Computed values

compound; case; functional; mean H–Al distance (defect H to 2 Al neighbours) [angstrom]
AlN (aluminum nitride); Zr_Al-Hᵢ pair, Cs-symmetric defect, net charge -1; PBEsol at r²SCAN's lattice; 1.786